1. clean (0001) surface of cobalt, Ru atom (bonded to 7 C, and to Co of the surface) of intact adsorbed tricarbonyl(1,3-cyclohexadiene)ruthenium, coverage 1.19 per nm²: PBEsol ΔSCF on r2SCAN+rVV10 geometries (remark: not checked against measurements; less sure for a transition metal in a compound) core-level Ru 3d5/2 binding-energy shift (relative to Ru bonded to 7 C in gaseous Ru(chd)(CO)3, after adding the adsorbate-free surface's work function) -1.75 eV
2. In<sub>0.5</sub>Ga<sub>0.5</sub>As(110) (clean surface), Ru atom (bonded to 4 O, and to As of the surface) of intact adsorbed RuO4, coverage 0.69 per nm²: PBEsol ΔSCF on r2SCAN+rVV10 geometries (remark: not checked against measurements; the alloy is an ordered stand-in; a bond of the surface opens; less sure, as electrons probably drifted into a level that the hole pulls down; less sure for a transition metal in a compound) ruthenium 3d5/2 core-electron binding energy shift (ΔCEBE) from Ru bonded to 4 O in gaseous RuO<sub>4</sub> -6.88 eV
3. amorphous HfO<sub>2</sub> surface at a coverage of 6.7 F atoms per nm², Ru atom (bonded to 10 C, and to Hf of the surface) of intact adsorbed RuCp2, coverage 0.84 per nm²: HSE06 ΔSCF on r2SCAN+rVV10 geometries (remark: not checked against measurements; one small patch, and a learned potential made the glass; the surface is metastable, as it has a lower form; less sure for a transition metal in a compound) core-level Ru 3d5/2 binding-energy shift (relative to Ru bonded to 10 C in gaseous RuCp2) 0.53 eV
4. Pt(111), with a quarter layer of O in fcc hollows (2×2), Ru atom (in C9H9O3Ru; bonded to 7 C, and to Pt of the surface) of the adsorbed product of the step Ru(dmbd)(CO)3 → C9H9O3Ru* + H* (Ru(dmbd)(CO)3 dissociates at a C-H bond of one of the diene's methyls; dmbd = 2,3-dimethylbutadiene), coverage 0.94 per nm²: RPBE ΔSCF on r2SCAN+rVV10 geometries (remark: not checked against measurements; the program warned about the relaxation's electronic state; the product may have lower forms; less sure for a transition metal in a compound) core-level Ru 3d5/2 binding-energy shift (relative to Ru bonded to 7 C in gaseous Ru(dmbd)(CO)3, after adding the adsorbate-free surface's work function) -1.16 eV
5. clean (110) surface of tungsten, Ru atom (in C8H10O2Ru; bonded to 6 C, and to 2 W of the surface) of the adsorbed product of the step Ru(dmbd)(CO)3 → Ru(dmbd)(CO)2* + CO* (dmbd = 2,3-dimethylbutadiene), coverage 0.88 per nm²: RPBE ΔSCF on r2SCAN+rVV10 geometries (remark: not checked against measurements; the product may have lower forms; less sure for a transition metal in a compound) core-level Ru 3d5/2 binding-energy shift (relative to Ru bonded to 7 C in gaseous Ru(dmbd)(CO)3, after adding the adsorbate-free surface's work function) -2.24 eV
6. clean (110) surface of tantalum, Ru atom (in C5H5Ru; bonded to 5 C, and to 4 Ta of the surface) of the adsorbed product of the step RuCp2 → Ru(C5H5)* + C5H5*, coverage 0.81 per nm²: r2SCAN ΔSCF on r2SCAN+rVV10 geometries (remark: not checked against measurements; the product may have lower forms; less sure for a transition metal in a compound) core-level Ru 3d5/2 binding-energy shift (relative to Ru bonded to 10 C in gaseous RuCp2, after adding the adsorbate-free surface's work function) -1.36 eV, initial-state part of the Ru 3d5/2 shift (relative to Ru bonded to 10 C in gaseous RuCp2, after adding the adsorbate-free surface's work function) 1.68 eV, final-state (screening) part of the Ru 3d5/2 shift (relative to Ru bonded to 10 C in gaseous RuCp2, after adding the adsorbate-free surface's work function) -3.04 eV
7. clean (111) surface of copper, Ru atom (bonded to 5 C, and to 2 Cu of the surface) of intact adsorbed tricarbonyl(1,3-cyclohexadiene)ruthenium, coverage 1.14 per nm²: RPBE ΔSCF on r2SCAN+rVV10 geometries (remark: not checked against measurements; partly dissociated, with a bond stretched by over 18%; at best metastable, as a reacted form is lower; less sure for a transition metal in a compound) core-level Ru 3d5/2 binding-energy shift (relative to Ru bonded to 7 C in gaseous Ru(chd)(CO)3, after adding the adsorbate-free surface's work function) -2.30 eV